When SrBeBiH (P-3m1) is calculated with G0W0 with spin-orbit coupling, the calculated band gap is 0.95 eV.
When Ag3Co3PtO8 (P2/m) (no spin) is calculated with r2SCAN+U+rVV10, the energy of formation is -0.83 eV per atom.
We ran r²SCAN on Nb3Ge2 (P4/mbm) (elements: metals) and found that its energy of the cheapest swap of two unlike atoms is 3.36 eV.
We ran r2SCAN+U on Tl2Ba5Mn5(SO4)12 (P2) (remark: the magnetic order is undecided) and found that its net moment is 0.35 μB per atom.
When SrAl3Si (P4/nmm) is calculated with GGA-PBEsol, the calculated band gap is 0.00 eV.
We ran vdW-DF3-opt2 on Nb4CH3S8 (R3m) and found that its exfoliation energy is 14.0 meV/Å².
We ran r2SCAN+rVV10 on a (100)-oriented surface of Cu2SiSe2S (Cmc2_1) and found that its surface energy is 0.32 J/m².
When CsMgP (P4/nmm) is calculated with r²SCAN, the shear modulus is 18 GPa and the Young's modulus is 43 GPa.
When CsBa2Ta2O6(BO3) (P-42_1m) is calculated with r²SCAN, the bulk modulus is 85 GPa.
When TiGeSi (Fdd2) is calculated with r²SCAN, the shear modulus is 107 GPa and the Young's modulus is 254 GPa.
When Ru3SeS5 (P2_12_12_1) is calculated with r²SCAN, the energy of formation is -0.66 eV per atom.
When Sb3O4F7 (P2_1/m) is calculated with r2SCAN+rVV10, the net moment is 0.00 μB per atom.
When HfZr2Al12C12 (P3m1) is calculated with r²SCAN, the bulk modulus is 181 GPa.
We ran r²SCAN on a (20-21)-oriented surface of CaNi2Zn3 (P6/mmm) (no spin) and found that its work function is 3.54 eV.
When a (13-1)-oriented surface of CuNi2(PO4)2 (P2_1/c) is calculated with r2SCAN+U+rVV10, the surface energy is 0.97 J/m².
We ran r2SCAN+rVV10 on AuSn2Se4 (R-3m) and found that its net moment is 0.00 μB per atom.
We ran r²SCAN on a (100)-oriented surface of orthorhombic lead zirconate and found that its surface energy is 1.05 J/m².
When Sc5Ru3 (P4/mmm) is calculated with r²SCAN, the energy of formation is -0.54 eV per atom.
When the (001) surface of V2O5·3H2O (P1) is calculated with HSE06, as a correction to r2SCAN+rVV10, the ionisation energy by HSE06 is 10.36 eV.
When Ta12InGa3SnC8 (P3m1) is calculated with r²SCAN, the volume is 13.8 Å³ per atom.
When alpha-cesium molybdate (Pnma) is calculated with r²SCAN, the bulk modulus is 22 GPa.
When BiScSnO6 (P321) is calculated with an optimally tuned hybrid (PBE-based, with a spin-orbit correction), the calculated excess of the least direct gap over the band gap, by the optimally tuned hybrid is 0.02 eV.
When a (001)-oriented surface of ReSb5O12(SO4)4 (P1) is calculated with HSE06, as a correction to r2SCAN+rVV10 (remark: from the mean of two unlike faces), the ionisation energy by HSE06 is 10.57 eV and the electron affinity by HSE06 at the most stable face is 7.66 eV.
We ran r²SCAN on the (100) surface of TaPt2 (Cmcm) and found that its work function is 5.40 eV.